{"formula": "CaPd4Ge2", "sg": "No. 136", "case": "gold atom occupying a palladium lattice site (Au(Pd)), 1-in-16 replacement", "xc": "HSE06", "density of states within about 0.4 eV of the Fermi level [states/eV per atom]": 0.376}
{"formula": "VMnRuZn", "sg": "F-43m", "xc": "r2SCAN", "remark": "doubtful", "density of states within about 0.4 eV of the Fermi level [states/eV per atom]": 0.622, "spin polarisation near the Fermi level [%]": -42.50, "largest spin moment on one atom [μB]": 3.329}
{"formula": "Ra2Sr4NiPdO10", "sg": "No. 12", "xc": "N12", "remark": "doubtful", "density of states within about 0.4 eV of the Fermi level [states/eV per atom]": 0.761}
{"formula": "Pt13Ni3", "sg": "No. 38", "case": "neutral platinum vacancy (V(Pt)) (site 6 of 7), 32-atom supercell", "xc": "HISS", "remark": "doubtful: the run may have ended in a false, metastable or unconverged electronic or spin state", "density of states within about 0.4 eV of the Fermi level [states/eV per atom]": 0.454, "spin polarisation near the Fermi level [%]": -21.79, "net spin moment of the cell [μB]": 17.95, "largest spin moment on one atom [μB]": 1.534}
{"formula": "Mg3YSc3", "sg": "P63/m", "xc": "PBEsol", "density of states within about 0.4 eV of the Fermi level [states/eV per atom]": 1.415, "shear modulus (Hill average) [GPa]": 14.84, "Young's modulus (Hill average) [GPa]": 40.23, "elastic constant C11 [GPa]": 63.64, "elastic constant C12 [GPa]": 45.83, "elastic constant C13 [GPa]": 26.02}
{"formula": "Sr5Ag2In", "sg": "No. 69", "xc": "HSE06", "density of states within about 0.4 eV of the Fermi level [states/eV per atom]": 0.626}
{"formula": "Mg4IrPtAl2", "sg": "P-6m2", "xc": "PBEsol", "density of states within about 0.4 eV of the Fermi level [states/eV per atom]": 0.448}
{"formula": "IrAl6Si2", "sg": "P31m", "case": "Ru substituting for Ir, 1 in 6", "xc": "HISS", "remark": "doubtful", "density of states within about 0.4 eV of the Fermi level [states/eV per atom]": 0.181}